DFT results

We ran DFT-PBEsol on Ni3Ga in Pm-3m and found that its D(E) averaged from about 0.2 eV below to about 0.2 eV above EF is 0.932 states/eV per atom, its Fermi velocity averaged over the Fermi surface is 2.365 10⁵ m/s, its spin polarization P close to the Fermi level is -40.67 % and its maximum site-projected spin moment is 0.258 Bohr magnetons. We ran vdW-DF-cx on a neutral aluminum vacancy defect (next to 1 P and 3 Sb) in rhombohedral ordered AlP0.5Sb0.5 in R3m (28-atom simulation cell) (remark: doubtful) and found that its net μ_spin per cell is 0.234 Bohr magnetons and its maximum site-projected spin moment is 0.019 Bohr magnetons.